First-principles data

| crystal | case | theory | Cu–O(H2O) WBI |
|---|---|---|---|
| aqueous-phase [Cu(H₂O)₆]3+ | octahedral, S = 1 | ωB97M-V/SMD//B3LYP-D4 with no outer waters | 0.26 |